Calculated properties

Sn2GeSeTe2 [P3m1]; PBEsol; single-crystal elastic constant C13 29.26 GPa; single-crystal elastic constant C33 53.81 GPa; single-crystal elastic constant C44 41.01 GPa; ν_VRH 0.227
ScAlO3 [R3c]; PBEsol; single-crystal elastic constant C13 99.29 GPa; single-crystal elastic constant C33 254.4 GPa; single-crystal elastic constant C44 103.8 GPa; ν_VRH 0.270
MoWN2 [P3m1]; PBE; single-crystal elastic constant C13 231.7 GPa; single-crystal elastic constant C33 624.6 GPa; single-crystal elastic constant C44 50.86 GPa; ν_VRH 0.378; polycrystalline longitudinal sound velocity 5.921 km s⁻¹; speed of sound (shear waves, polycrystal) 2.625 km s⁻¹
Ga2InScO6 [P-3m1]; PBEsol; single-crystal elastic constant C13 138.3 GPa; single-crystal elastic constant C33 270.6 GPa; single-crystal elastic constant C44 98.47 GPa
In2Sc3N5 [I4/mmm]; PBEsol; single-crystal elastic constant C13 124.7 GPa; single-crystal elastic constant C33 325.8 GPa; single-crystal elastic constant C44 133.8 GPa; ν_VRH 0.235; polycrystalline longitudinal sound velocity 7.742 km s⁻¹; speed of sound (shear waves, polycrystal) 4.558 km s⁻¹
AgCuBr2 [R3m]; PBE; single-crystal elastic constant C13 28.13 GPa; single-crystal elastic constant C33 58.02 GPa; single-crystal elastic constant C44 5.63 GPa; ν_VRH 0.403; polycrystalline longitudinal sound velocity 2.895 km s⁻¹; speed of sound (shear waves, polycrystal) 1.168 km s⁻¹
Al5P3As2 [R3m]; PBE; single-crystal elastic constant C13 38.21 GPa; single-crystal elastic constant C33 152.2 GPa; single-crystal elastic constant C44 38.86 GPa; ν_VRH 0.258; Vickers hardness (empirical model) 6.653 GPa; polycrystalline longitudinal sound velocity 6.862 km s⁻¹
NbTaC2 [P4/mmm]; PBEsol; single-crystal elastic constant C13 105.7 GPa; single-crystal elastic constant C33 804.0 GPa; single-crystal elastic constant C44 192.4 GPa
MgCdZn2S4 [P3m1]; PBE; single-crystal elastic constant C13 39.43 GPa; single-crystal elastic constant C33 111.4 GPa; single-crystal elastic constant C44 20.07 GPa
Ru2HfSc [P4/mmm]; PBE; single-crystal elastic constant C13 92.28 GPa; single-crystal elastic constant C33 310.0 GPa; single-crystal elastic constant C44 64.06 GPa; ν_VRH 0.293; polycrystalline longitudinal sound velocity 5.128 km s⁻¹; speed of sound (shear waves, polycrystal) 2.775 km s⁻¹
In2SeS [P-3m1]; r2SCAN+D4; single-crystal elastic constant C13 11.38 GPa; single-crystal elastic constant C33 30.65 GPa; single-crystal elastic constant C44 8.59 GPa
WSiC2 [P3m1]; PBE; single-crystal elastic constant C13 121.4 GPa; single-crystal elastic constant C33 472.1 GPa; single-crystal elastic constant C44 74.09 GPa
Zn3SeTe2 [P3m1]; PBEsol; single-crystal elastic constant C13 31.95 GPa; single-crystal elastic constant C33 99.53 GPa; single-crystal elastic constant C44 21.84 GPa; ν_VRH 0.300; polycrystalline longitudinal sound velocity 3.939 km s⁻¹; speed of sound (shear waves, polycrystal) 2.106 km s⁻¹
Ni2AsI [P-6m2]; LDA; single-crystal elastic constant C13 91.12 GPa; single-crystal elastic constant C33 104.5 GPa; single-crystal elastic constant C44 20.59 GPa; ν_VRH 0.403; polycrystalline longitudinal sound velocity 4.137 km s⁻¹; speed of sound (shear waves, polycrystal) 1.671 km s⁻¹
GaInSSe [R3m]; PBE+D3(BJ); single-crystal elastic constant C13 12.05 GPa; single-crystal elastic constant C33 37.01 GPa; single-crystal elastic constant C44 11.02 GPa